CsK4(010) surface (space group C2/m, no. 12), thickness t = 14.7 Å by LDA → workfunction 2.44 eV